DFT (r2SCAN) predicts that orthorhombic Ba2Zn5O7 (Pmn21, #31) has a density of 6.20 g/cm³, an energy above competing phases of 34 meV/atom and a cohesive energy of 4.20 eV/atom. DFT (r2SCAN) predicts that monoclinic Ti3Sn11O7 (C2/m, #12) has a density of 6.28 g/cm³, an energy above competing phases of 165 meV/atom, a cohesive energy of 4.72 eV/atom and a states at Fermi level of 0.28 per eV per atom. r2SCAN+rVV10 predicts that monoclinic Nd2O2(SO4) (C2/c, #15) has a density of 5.97 g/cm³ and an energy above competing phases of -128 meV/atom. In the lab, it shows a density of 6.1 g/cm³ (directly measured, not X-ray density). DFT (r2SCAN) predicts that D03 Fe3Co (Fm-3m) has a density of 8.22 g/cm³, an energy above competing phases of 17 meV/atom, a cohesive energy of 4.79 eV/atom and a states at Fermi level of 0.32 per eV per atom. optB86b-vdW gives triclinic RbRuOF5 (P1, #1) a density of 3.98 g/cm³ and an energy above competing phases of 60 meV/atom. DFT (r2SCAN) gives hexagonal Sc4Si7 (P-6m2, #187) a density of 3.37 g/cm³, an energy above competing phases of 61 meV/atom, a cohesive energy of 5.00 eV/atom and a states at Fermi level of 0.21 per eV per atom. r2SCAN+rVV10 predicts that rhombohedral PbSnTeSe (R3m, #160) has a density of 7.26 g/cm³, an energy above competing phases of 25 meV/atom and a cohesive energy of 3.38 eV/atom. DFT (r2SCAN) gives Y5Ge3 (P63/mcm) a density of 5.46 g/cm³, an energy above competing phases of -41 meV/atom, a cohesive energy of 4.96 eV/atom and a states at Fermi level of 0.49 per eV per atom. Experimentally, it has a density of 5.4 g/cm³ (hexagonal). DFT (r2SCAN) predicts that tetragonal Mo2Ge3 (P-4c2, #116) has a density of 8.14 g/cm³, a cohesive energy of 4.50 eV/atom and a states at Fermi level of 0.379 per eV per atom. r2SCAN+rVV10 predicts that AuZn2AlPo4 (I-42m) has a density of 7.72 g/cm³, an energy above competing phases of 81 meV/atom, a cohesive energy of 2.74 eV/atom and a states at Fermi level of 0.00 per eV per atom. DFT (r2SCAN) gives orthorhombic Ta4CoSi (Cmmm, #65) a density of 14.30 g/cm³, a cohesive energy of 7.26 eV/atom and a states at Fermi level of 0.67 per eV per atom. DFT (r2SCAN) predicts that monoclinic LaInBi2 (P21/m, #11) has a density of 8.76 g/cm³, an energy above competing phases of 6 meV/atom, a cohesive energy of 3.42 eV/atom and a states at Fermi level of 0.28 per eV per atom. r2SCAN+U predicts that rhombohedral CuTaO3 (R-3, #148) has a density of 8.27 g/cm³ and an energy above competing phases of 102 meV/atom. r2SCAN+rVV10 predicts that Be2PH (Pm) has a density of 1.89 g/cm³, an energy above competing phases of 11 meV/atom and a cohesive energy of 3.65 eV/atom. DFT (r2SCAN) gives tetragonal Na2ZnTiS4 (I-4, #82) a density of 2.50 g/cm³, an energy above competing phases of 65 meV/atom and a cohesive energy of 3.82 eV/atom. DFT (r2SCAN) predicts that Cu13Cd2Sn3 (I-4m2) has a density of 9.14 g/cm³, an energy above competing phases of 45 meV/atom, a cohesive energy of 3.43 eV/atom and a states at Fermi level of 0.32 per eV per atom. DFT (r2SCAN) predicts that trigonal Sc3SiTe2 (P-3m1, #164) has a density of 4.82 g/cm³, an energy above competing phases of 42 meV/atom, a cohesive energy of 4.71 eV/atom and a states at Fermi level of 0.40 per eV per atom. DFT (r2SCAN) gives hexagonal Sc2HfTi6 (P6/mmm, #191) a density of 5.33 g/cm³, an energy above competing phases of 38 meV/atom, a cohesive energy of 4.69 eV/atom and a states at Fermi level of 0.66 per eV per atom. DFT (r2SCAN) gives tetragonal Ag2GaAlSe4 (I-4, #82) a density of 5.27 g/cm³, an energy above competing phases of 1 meV/atom and a cohesive energy of 3.42 eV/atom. DFT (r2SCAN) predicts that rhombohedral Ru3Rh (R-3m, #166) has a density of 12.41 g/cm³, a cohesive energy of 6.00 eV/atom and a states at Fermi level of 0.99 per eV per atom. DFT (r2SCAN) predicts that rhombohedral Pb6UO12 (R3, #146) has a density of 9.32 g/cm³, an energy above competing phases of 79 meV/atom and a cohesive energy of 4.47 eV/atom. DFT (r2SCAN) predicts that rhombohedral NaAgI2 (R-3m, #166) has a density of 5.12 g/cm³, an energy above competing phases of 36 meV/atom and a cohesive energy of 2.48 eV/atom. r2SCAN+rVV10 gives tetragonal Al2SiSe (I-42d, #122) a density of 2.87 g/cm³, an energy above competing phases of 74 meV/atom and a cohesive energy of 4.11 eV/atom. DFT (r2SCAN) gives rhombohedral WFe7Al12Si10 (R3, #146) a density of 4.79 g/cm³, an energy above competing phases of 249 meV/atom, a cohesive energy of 4.35 eV/atom and a states at Fermi level of 0.12 per eV per atom. DFT (LDA) predicts that orthorhombic Sn2SbAs3 (Immm, #71) has a density of 7.02 g/cm³, an energy above competing phases of 22 meV/atom and a states at Fermi level of 0.44 per eV per atom. DFT (r2SCAN) predicts that tetragonal CuBS2 (I-42d, #122) has a density of 4.09 g/cm³, an energy above competing phases of -16 meV/atom and a cohesive energy of 4.44 eV/atom. r2SCAN+rVV10 predicts that orthorhombic NaLi2Ba3Ag2Po2Te6 (Cmm2, #35) has a density of 6.23 g/cm³, an energy above competing phases of 20 meV/atom, a cohesive energy of 3.46 eV/atom and a states at Fermi level of 0.10 per eV per atom. DFT (r2SCAN) predicts that HgAs2 (P21/c) has a density of 7.04 g/cm³, a cohesive energy of 2.03 eV/atom and a states at Fermi level of 0.027 per eV per atom. DFT (r2SCAN) gives hexagonal Sc2MgB6 (P6/mmm, #191) a density of 3.34 g/cm³, an energy above competing phases of -3 meV/atom, a cohesive energy of 5.88 eV/atom and a states at Fermi level of 0.18 per eV per atom. DFT-PBEsol gives tetragonal ScNb3O (P4/mmm, #123) a density of 7.28 g/cm³, an energy above competing phases of 168 meV/atom and a states at Fermi level of 0.68 per eV per atom. r2SCAN+rVV10 predicts that LiVS2 (P31m) has a density of 3.26 g/cm³, an energy above competing phases of -27 meV/atom and a cohesive energy of 4.56 eV/atom. DFT (r2SCAN) gives rhombohedral Cs4Sr4(AsO3)3(BO3) (R3, #146) a density of 4.14 g/cm³, an energy above competing phases of 25 meV/atom and a cohesive energy of 4.76 eV/atom.